Na2S in No. 194 by r2SCAN → formation energy -1.18 eV per atom; vs observed: Na2S (cubic, Fm-3m): formation enthalpy -372 kJ/mol (298 K)
low quartz (SiO2) by r2SCAN → formation energy -3.02 eV per atom; vs observed: formation enthalpy -910.94 kJ/mol (alpha, 298 K)
LaPtIn in No. 189 by r²SCAN+rVV10 → formation energy -1.09 eV per atom
LiTmS2 in No. 166 by r2SCAN → formation energy -2.14 eV per atom
BaIrSi in P4/nmm by PBE → formation energy -0.74 eV per atom
VNiPt7Cu in No. 6 by r2SCAN → formation energy -0.24 eV per atom
ZrTaTe4 in No. 12 by r²SCAN+rVV10 → formation energy -0.70 eV per atom
BaRh2B2H in No. 107 by r2SCAN → formation energy -0.57 eV per atom
ZrSnBr6 in No. 148 by r²SCAN+rVV10 → formation energy -1.27 eV per atom
Ti2MoBi in I4/mmm by r2SCAN → formation energy -0.06 eV per atom
Ni6Sn2Si in No. 189 by r2SCAN → formation energy -0.23 eV per atom
LiBa2LuSi2 in No. 49 by r²SCAN+rVV10 → formation energy -0.53 eV per atom
Tm2S3 in R-3c by r2SCAN → formation energy -2.39 eV per atom
SrLaAl6 in No. 187 by r2SCAN → formation energy -0.33 eV per atom
LaAlSi in No. 129 by r2SCAN → formation energy -0.49 eV per atom
Pt3B in No. 12 by r2SCAN → formation energy -0.20 eV per atom
Tl2Sn2S3 in No. 15 by r²SCAN+rVV10 → formation energy -0.48 eV per atom
ScInO3 in No. 73 by r2SCAN → formation energy -2.83 eV per atom
1T-MoS2 in P-3m1 by r²SCAN+D4 → formation energy -0.70 eV per atom; vs observed: MoS2 (P63/mmc): formation enthalpy -276 kJ/mol
Rh4P3Te5 in No. 6 by r2SCAN → formation energy -0.48 eV per atom
LuNi2B2C in No. 139 by r2SCAN → formation energy -0.55 eV per atom
BaY2Au3Ge3 in No. 156 by PBE → formation energy -0.80 eV per atom
PbTi2SnO6 in No. 12 by r²SCAN+rVV10 → formation energy -2.57 eV per atom
Bi3ReO8 in No. 199 by r2SCAN → formation energy -1.53 eV per atom